DFT results

Compound; Symmetry; experimental value; Functional; Result
Hf₃Mn₂Co₇; R-3m, No. 166; -; r²SCAN; "minimum Co–Co interatomic distance 2.37 angstrom; first-neighbor distance r(Mn–Co) 2.45 angstrom; first-neighbor distance r(Hf–Co) 2.78 angstrom; first-neighbor distance r(Hf–Mn) 2.84 angstrom"
NpCoBeP₂; I-4m2, No. 119; -; r²SCAN; Fermi-level density of states g(E_F) in the presence of SOC 0.64 per eV per atom
K₃AgCo₂F₉; C2/m, No. 12; -; HSE; theoretical smallest direct gap 0.99 eV
chromic anhydride; P2₁/c, No. 14; CrO3 (orthorhombic, Ama2): density = 2.81 g/cm³; r2SCAN+rVV10; "shear modulus 7.0 GPa; E-modulus 17.7 GPa; ν 0.26; density ρ 2.91 g cm⁻³; bulk modulus 11.6 GPa; universal elastic anisotropy index 0.88"
BaRuTaO₆; P312, No. 149; -; r2SCAN shifted to the HSE06 gap; "photon energy hν at the 1 per micron onset of direct absorption 2.93 eV; theoretical absorption edge offset above E_g 0.12 eV; photon energy hν at the 10 per micron onset of direct absorption 3.21 eV; α at 589 nm (direct transitions only) 0.00 per μm; maximum theoretical PV efficiency for a 0.5-micrometer-thick absorber (direct absorption only) 5.1 %"
CaAu₂In₃; Pmc2₁, No. 26; -; r²SCAN; "spectral extent of optical hyperbolicity 0.00 eV; mean interband ε″ (800–2500 nm) 67"
Ti₂MnFe₃; P6₃/mmc, No. 194; -; r²SCAN; "main component V_zz of the EFG tensor at Ti 0.55 ×10²¹ V/m²; asymmetry parameter η of the Ti EFG tensor 0.00; magnitude of e²qQ/h at the Ti site 3.31 MHz; highest NQR transition frequency for Ti 0.709 MHz; main component V_zz of the EFG tensor at Mn -4.92 ×10²¹ V/m²; asymmetry parameter η of the Mn EFG tensor 0.00"
neptunium(III) chloride; P6₃/m, No. 176; -; r2SCAN+U; "main component V_zz of the EFG tensor at Cl -4.76 ×10²¹ V/m²; asymmetry parameter η of the Cl EFG tensor 0.53; magnitude of e²qQ/h at the Cl site 9.39 MHz; highest NQR transition frequency for Cl 4.91 MHz"
Cs2CrCl4; I4/mmm; -; r2SCAN+U+rVV10; "interband contribution to ε_2 at 0.5 eV 0.01; interband contribution to ε_2 at 0.75 eV 1.0; interband contribution to ε_2 at 1 eV 1.3; interband contribution to ε_2 at 1.25 eV 1.5; interband contribution to ε_2 at 1.5 eV 0.95; interband contribution to ε_2 at 2 eV 0.03"
ZrMoGa; Imma; -; r²SCAN; (ρλ)_max (worst transport axis) 13.7 ×10⁻¹⁶ Ω m²
La6RuRhIr2; R3; -; r²SCAN; average volume per atom 29.5 Å3/atom
Ta₃Zn; P4/mmm, No. 123; -; r²SCAN; "ε_1 at 633 nm -3.9; imaginary part of the dielectric function at 633 nm 25"
VFe2Al5; I4/mmm; -; r²SCAN; "elastic constant C11 214 GPa; elastic constant C12 111 GPa; elastic constant C13 93.6 GPa; elastic constant C33 185 GPa; elastic constant C44 106 GPa; elastic constant C66 143 GPa"
SrLaCu₁₀; Pmmm, No. 47; -; r²SCAN; average volume per atom 15.6 Å3/atom
ThTe₂I₂; C2/m, No. 12; -; r2SCAN+rVV10; "shear modulus 9.9 GPa; E-modulus 24.9 GPa; ν 0.25; density ρ 6.14 g cm⁻³; bulk modulus 15.3 GPa; universal elastic anisotropy index 1.2"
MgNi6As4; P-6m2; -; r²SCAN; "Ni 3d PDOS at E_F (states/eV/Ni atom) 0.60; As 4s PDOS at E_F (states/eV/As atom) 0.055; As 4p PDOS at E_F (states/eV/As atom) 0.36"
NaLiRuF6; C2/c; -; r²SCAN; CB effective mass m_e* at 2° from the a* direction 24 m_e
Mg₃HfIn₄; I4/mmm, No. 139; -; r²SCAN; Fermi-level density of states g(E_F) in the presence of SOC 0.40 per eV per atom
SrLa4As5; Immm; -; r2SCAN+rVV10; "ratio of absorption cross-section to particle volume for a small sphere suspended in water at wavelengths of 400 to 700 nm 13 μm²/μm³; ratio of absorption cross-section to particle volume for a small sphere suspended in water at wavelengths of 700 to 1350 nm 8.6 μm²/μm³"
TlMoOI₄; C2, No. 5; -; r2SCAN+U+rVV10; "6s orbital population per Tl atom (occupied states) 2.0; barycentre of the filled part of the Tl 6s band referenced to the valence band edge E_v -4.16 eV; 6p orbital population per Tl atom (occupied states) 0.8; barycentre of the filled part of the Tl 6p band referenced to the valence band edge E_v -2.30 eV; 4d orbital population per Mo atom (occupied states) 4.2; barycentre of the filled part of the Mo 4d band referenced to the valence band edge E_v -4.04 eV"
BaBiAlSe₄; P2₁/m, No. 11; -; HSE; theoretical band gap 2.07 eV
Mn3CP; Cmcm; -; r²SCAN; net spin moment 0.00 μB per atom
Ca₃Y₂Mg₄; P-3m1, No. 164; -; r²SCAN; "first-neighbor distance r(Y–Mg) 3.25 angstrom; first-neighbor distance r(Ca–Mg) 3.28 angstrom"
KLa5V2O13; C2/m; -; r²SCAN; ΔE_f -3.37 eV/atom